DFT results

r²SCAN run on GeSiN2O (Cm), -1.5% biaxial strain in the (001) plane finished: energy relative to the unstrained cell = 5.375 meV/atom, mean in-plane stress, positive in tension = -4.545 GPa
rev-vdW-DF2 run on TaSnS4 (P2/m) finished: density of states within about 0.2 eV of the Fermi level = 0.396 states/eV per atom